Calculated properties

orthorhombic Cu2GeSe3 (space group Imm2), -1% biaxial strain in the (010) plane
functional: GGA-PBEsol
lowest q = 0 optical phonon frequency ν_opt (minus sign if imaginary): 49.36 1/cm

Cd2HgZnTe4 (cadmium mercury zinc telluride) (space group Amm2, no. 38)
functional: r²SCAN
lowest q = 0 optical phonon frequency ν_opt (minus sign if imaginary): 19.27 1/cm
isotropic average of the lattice thermal conductivity tensor at 300 K: 1.732 W/(m·K)
lattice thermal conductivity (κ_xx + κ_yy + κ_zz)/3 at 300 K with one isotope per element: 1.745 W/(m·K)

BeCsBrCl2 (space group Cc, no. 9), -2.4% uniaxial strain along [100]
functional: GGA-PBEsol
lowest q = 0 optical phonon frequency ν_opt (minus sign if imaginary): 31.22 1/cm
relative permittivity ε_r (electronic contribution, averaged over directions): 2.722
n_avg (long-wavelength limit, mean over directions): 1.650

VAg3S3Se (space group R3m, no. 160)
functional: r²SCAN
lowest q = 0 optical phonon frequency ν_opt (minus sign if imaginary): 35.73 1/cm